Simulation summary

Calculations on ordered PbS$_{0.4}$Se$_{0.6}$ (space group #166) with GGA-PBE (remark: doubtful) yield an electron effective mass of 0.14 m_e.

Calculations on ordered GaSe$_{0.75}$S$_{0.25}$ (space group #156) (-4.5% biaxial strain in the (0001) plane, other dimensions held) with rev-vdW-DF2 yield an electron effective mass of 0.35 m_e.

With GGA-PBE, we obtain for CdMnTe$_{2}$ (space group #8) (-1.5% uniaxial strain along [100]) an electron effective mass of 0.16 m_e.

Calculations on ordered Ge$_{0.75}$Si$_{0.25}$O$_{2}$ (space group #12) (-1.6% uniaxial strain along [001]) with GLLB-SC yield an electron effective mass of 0.34 m_e.

With GGA-PBEsol, we obtain for RuIn$_{3}$ (space group #136) (remark: doubtful: the gap is so narrow that the bands may be inverted) an electron effective mass of 0.75 m_e.

With GLLB-SC, we obtain for a 2D form of MgSnS$_{2}$ (+4% uniaxial strain along a shortest lattice vector) an electron effective mass of 0.53 m_e.

Calculations on a 2D form of ordered W$_{0.5}$Mo$_{0.5}$S$_{1.5}$Se$_{0.5}$ with GFN1-xTB (tight binding) yield an electron effective mass of 0.53 m_e.

Calculations on KSrVO$_{4}$ (space group #62) (+3% biaxial strain in the (100) plane) with GGA-PBEsol (remark: doubtful) yield an electron effective mass of 4.75 m_e.